DFT results

sinoite (disilicon dinitride oxide), phosphorus–phosphorus defect pair (PSi–PSi), q = 0, point group C1; DFT-r2SCAN; shortest P–N bond length at the defect: 1.533 angstrom; total magnetic moment (spin contribution): 0 μ_B